Computed values

1. MgCd2Sn2O5 (Cm): GGA-PBEsol volume 15.5 Å³/atom
2. Au1 Ba2 In4 Ir1 (Amm2): r²SCAN density 8.458 g/cm³, mean distance to the nearest neighbour 2.918 Å, lattice constant a 8.104 Å, lattice constant b 4.541 Å, mean distance from the Au site to its 9 nearest neighbours 3.069 Å
3. BiSbSTe2 (Imm2): HSE (remark: doubtful: it includes the strain energy of another functional's geometry) energy of formation 0.07 eV/atom
4. Mg1 O2 Zn1 (Cm), -0.8% biaxial strain parallel to (001): PBEsol+D3 mean electron mass 0.26 m_e
5. Ba2 O2 S2 Sn1 (P21/m): r²SCAN mean electron mass 0.52 m_e
6. Cd1 F8 H4 Zn1 (F222): SevenNet-0+D3(BJ) (machine-learned potential) energy of formation -1.86 eV/atom
7. In2 Ni5 (Cccm), -3% biaxial strain parallel to (001): r²SCAN longest distance from In to its first shell of neighbours 2.779 Å, strain normal to the (001) plane 3.649 %
8. SrNiF4 (Cmcm): SOGGA (remark: doubtful) hole mass (harmonic mean over directions) 2.773 m_e
9. Cd2 S2 Se3 Te1 Zn4 (Cm), +1% axial strain in the [001] direction: r²SCAN volume 24.6 Å³/atom
10. Fe6C3N2 (R-3m): HSE (remark: doubtful: a missing or small moment may come from starting with too little spin, or none) energy of formation 1.08 eV/atom
11. Ag1 S2 V1 (R3m): PET-OMat-S (machine-learned potential) (remark: without LO-TO splitting) top optical phonon 430 cm-1
12. Ag1 Al5 Cu1 Pt1 (P4mm), lattice parameters set to CoPtCuAl5 values: SCAN density of states within about 0.2 eV of the Fermi level 0.320 states/eV per atom